DFT results

r²SCAN+rVV10 predicts that Fm-3m CaO(100) on I4/mmm Sr4P2O(001) has a work of interfacial separation of 0.633 J/m^2, a shortest interatomic distance across the interface of 2.55 Å and an interface dipole potential of -1.06 eV.
r²SCAN+rVV10 predicts that P6/mmm SrAg5(11-21) deposited on R-3c RhF3(01-12) (remark: this method failed a lab check: work of separation) has a work of interfacial separation of 2.31 J/m^2.
r²SCAN+rVV10 predicts that P4/mmm BaNb4O6(100) on Fm-3m Au(100), fit 2 has a work of interfacial separation of 2.63 J/m^2, a shortest interatomic distance across the interface of 2.67 Å and an interfacial contact potential of -1.92 eV.
r²SCAN+rVV10 predicts that R-3c IrF3(10-14) deposited on F-43m InP(110) has a work of interfacial separation of 2.11 J/m^2, a shortest interatomic distance across the interface of 2.21 Å and an interface dipole potential of 1.74 eV.
r²SCAN+rVV10 gives R-3 CaPtF6(01-12) deposited on P-43m Cu3TaSe4(110) a work of interfacial separation of 0.462 J/m^2, a shortest interatomic distance across the interface of 1.98 Å and an interface dipole potential of 0.380 eV.
r²SCAN+rVV10 gives R-3m B(11-20) deposited on Fd-3m Ge(110) a work of interfacial separation of 2.62 J/m^2, a shortest interatomic distance across the interface of 1.98 Å and an interface dipole potential of -0.633 eV.
r²SCAN+rVV10 predicts that Pnnm Zr2Se(010) on Fm-3m Cu(111), fit 4 has a work of interfacial separation of 2.74 J/m^2, a shortest interatomic distance across the interface of 2.46 Å and an interfacial contact potential of -1.33 eV.
r²SCAN+rVV10 predicts that Fm-3m MgS(100) deposited on P4_2/mnm SnO2(100) has a work of interfacial separation of 0.520 J/m^2, a shortest interatomic distance across the interface of 2.12 Å and an interface dipole potential of -0.540 eV.
r²SCAN+rVV10 gives Fm-3m Au(111) deposited on Pnma MgB4(100) (remark: this method failed a lab check: work of separation) a work of interfacial separation of 1.63 J/m^2.
r²SCAN+rVV10 predicts that P-62m TaN(10-11) deposited on Pnma CaZrO3(100) (remark: this method failed a lab check: work of separation) has a work of interfacial separation of 2.21 J/m^2.
r²SCAN+rVV10 gives Fm-3m PaAs(100) deposited on Cmcm SnSe(010) (remark: this method failed a lab check: work of separation) a work of interfacial separation of 1.06 J/m^2.
r²SCAN+rVV10 predicts that Fm-3m KBr(100) deposited on P4_2/mnm SnO2(100), coincidence cell 3 has a work of interfacial separation of 0.339 J/m^2, a shortest interatomic distance across the interface of 2.80 Å and an interface dipole potential of -1.68 eV.
r²SCAN+rVV10 gives I4/mmm Ba4As2O(001) deposited on I4_1/a SrMoO4(001) a work of interfacial separation of 0.818 J/m^2, a shortest interatomic distance across the interface of 2.70 Å and an interface dipole potential of -0.551 eV.
r²SCAN+rVV10 gives Fm-3m BaS(100) on P-4m2 CdZnTe2(001) [zincblende (100)] a work of interfacial separation of 0.673 J/m^2, a shortest interatomic distance across the interface of 2.32 Å and an interface dipole potential of -1.60 eV.
r²SCAN+rVV10 predicts that Fm-3m NaCl(100) deposited on P2_1/c Bi2O3(10-1) has a work of interfacial separation of 0.271 J/m^2, a shortest interatomic distance across the interface of 2.33 Å and an interface dipole potential of -0.0511 eV.
r²SCAN+rVV10 gives Fm-3m PbS(100) deposited on Fd-3m Ge(110), coincidence cell 2 a work of interfacial separation of 0.777 J/m^2, a shortest interatomic distance across the interface of 2.30 Å and an interface dipole potential of -0.539 eV.
r²SCAN+rVV10 predicts that Fm-3m Rb2Se(110) deposited on F-43m AlAs(110) has a work of interfacial separation of 0.726 J/m^2, a shortest interatomic distance across the interface of 2.40 Å and an interface dipole potential of -2.79 eV.
r²SCAN+rVV10 predicts that Pm-3m SmRh(110) deposited on Pm-3m TmMg(100) has a work of interfacial separation of 2.70 J/m^2, a shortest interatomic distance across the interface of 2.65 Å and an interfacial contact potential of 0.389 eV.
r²SCAN+rVV10 predicts that Fm-3m CaS(100) on Pm-3m BaSnO3(100), fit 3 has a work of interfacial separation of 0.893 J/m^2, a shortest interatomic distance across the interface of 2.34 Å and an interface dipole potential of -0.496 eV.
r²SCAN+rVV10 predicts that P-62m Pd2Si(10-10) on Cmcm TiSi2(001) has a work of interfacial separation of 3.45 J/m^2, a shortest interatomic distance across the interface of 2.28 Å and an interfacial contact potential of 0.0874 eV.
r²SCAN+rVV10 predicts that Pnma Sn2S3(001) deposited on R3m InGaZnO4(11-20) has a work of interfacial separation of 0.430 J/m^2, a shortest interatomic distance across the interface of 2.27 Å and an interface dipole potential of 0.303 eV.
r²SCAN+rVV10 predicts that P6_3/mmc Ti2AlC(0001) deposited on Fd-3m ZrMo2(111) has a work of interfacial separation of 5.38 J/m^2, a shortest interatomic distance across the interface of 2.79 Å and an interfacial contact potential of 0.0983 eV.
r²SCAN+rVV10 gives R-3m CaCN2(11-20) deposited on I4/m Ga2Te5(101) a work of interfacial separation of 0.512 J/m^2, a shortest interatomic distance across the interface of 1.95 Å and an interface dipole potential of -1.25 eV.
r²SCAN+rVV10 gives Pnma YF3(010) deposited on I-42d CuGaSe2(110) a work of interfacial separation of 0.325 J/m^2, a shortest interatomic distance across the interface of 1.89 Å and an interface dipole potential of -0.275 eV.